Compound  Space group  Method  Result
Cs$_2$F$_7$KMn$_2$  I4/mmm  DFT (r2SCAN)  magnetic moment 0.0 μB/atom
V$_9$W$_4$  R-3m  PET-OMat-S (machine-learned potential)  lowest optical phonon at the zone centre (negative if imaginary) 74.18 cm⁻¹
NaS$_2$Tb  R-3m  DFT (r2SCAN)  volume 23 Å³/atom
AgAlMg$_2$S$_4$  I-4  PET-MAD-S 1.6 (machine-learned potential)  volume 22 Å³/atom